We ran HSE06 hybrid DFT on the francium potassium erbium chloride Fr₂KErCl₆ (space group Fm3̄m, no. 225) (remark: 4f levels left out) and found that its calculated direct band gap is 6.42 eV, its calculated band-gap energy (incl. SOC) is 6.39 eV and its calculated smallest direct gap including spin–orbit coupling (SOC) is 6.39 eV.

When the cesium actinium plutonium oxide Cs₂AcPuO₆ (space group Fm3̄m, no. 225) is calculated with r²SCAN shifted to the HSE06 gap, the optical absorption edge at 10 μm⁻¹ (direct transitions only) is 3.41 eV, the absorption coefficient at 589 nm from direct transitions is 0.00 per μm and the ideal solar cell efficiency for a 0.5 μm thick absorber with direct absorption only is 2.1 %.